{"compound": "C26H12N4S2", "space_group": "P-1, triclinic", "method": "HSE", "computed min. direct gap [eV]": 1.02, "computed Eg (with SOC) [eV]": 1.01}
{"compound": "UPo3", "space_group": "P21/m, monoclinic", "method": "r²SCAN+rVV10", "cohesive energy (E_coh) [eV per atom]": 3.84, "ρ [g cm⁻³]": 9.87, "E_form (SOC) [eV per atom]": -0.441}